First-principles data

MgZr5Zn4 (P4/mmm), (101) surface, 6.5 Å film / r2SCAN+SOC / calculated band gap: 0.00 eV
TiSnSSe3 (Cm) / DFT-LDA / calculated band gap: 0.00 eV
lead telluride Pb8Te, (001) film, about 10 Å thick / WC / calculated band gap: 0.00 eV
MgSc2Ir (Fm-3m) / BLYP / calculated band gap: 0.00 eV
Ba-Mg-In-Ga compound BaMgIn2Ga2 (P-3m1) / HSE06 hybrid DFT / calculated band gap: 0.00 eV
LuPtAl (Pnma) / HSE06 hybrid DFT / calculated band gap: 0.00 eV
Cs2IrClBr5 (I4mm), (100) surface, 3.7 Å film / HSE06 hybrid DFT / calculated band gap: 1.25 eV
vanadium hafnium tantalum carbide VHf2TaC4 (R-3m), (11-20)-oriented surface, 4.7 Å film / DFT (PBEsol) / calculated band gap: 0.00 eV
Ba-Ag-Bi compound BaAgBi (P4/nmm), (100)-oriented surface, 7.5 Å film / HSE06 hybrid DFT / calculated band gap: 0.58 eV
nickel silicide Ni2Si (P-62m), (10-10)-oriented surface, 16.6 Å film / HSE03 / calculated band gap: 0.00 eV; vs measured: bulk Ni2Si (Pnma): band gap = 0 eV (metallic, no gap)
antifluorite Rb2O (Fm-3m), (110)-oriented surface, 19.0 Å film / HSE06 hybrid DFT / calculated band gap: 1.76 eV
Sc6Te2Se (C2/m) / HSE06 hybrid DFT / calculated band gap: 0.00 eV